Computed values

tetragonal Fe1 Ni1 Si4 (No. 123) / r²SCAN / magnetic moment 0.00 μ_B/atom
hexagonal Ca1 Pt1 (No. 194) / r²SCAN / magnetic moment 0.00 μ_B/atom
trigonal Ba1 F6 Pb2 (No. 164) / r²SCAN+U / magnetic moment 0.00 μ_B/atom
BaThO3 (Pnma) / r²SCAN+rVV10 / magnetic moment 0.00 μ_B/atom
rhombohedral Lu16 O56 Sb1 Ti15 (No. 166) / r²SCAN / magnetic moment 0.00 μ_B/atom
monoclinic F1 In1 O1 (No. 14) / r²SCAN+rVV10 / magnetic moment 0.00 μ_B/atom
sillenite Bi$_{12}$BO$_{20}$ / r²SCAN+rVV10 / magnetic moment 0.03 μ_B/atom
hexagonal B16 W1 Zr7 (No. 191) / LDA / magnetic moment 0.00 μ_B/atom